tetragonal Fe₃Ca₅O₁₀ (#123) by r2SCAN meta-GGA → largest atomic moment 3.53 μB, magnetisation 0.00 T, size of the spin polarisation at Fermi level 0.0 %, lead of parallel spins over the best other order -92 meV per magnetic atom
monoclinic nickel trifluoride (NiF₃) (#15) by r2SCAN+U → computed band gap 0.44 eV
triclinic Rb₂AsTe₂ (#2) by HSE06 hybrid DFT → computed band gap 2.17 eV
rhombohedral lead selenide (PbSe) (#148) by an optimally tuned hybrid (PBE-based) → tuned share of exact exchange at short range 24.0 %, spread of the Wannier function that it's tuned on 3.98 Å²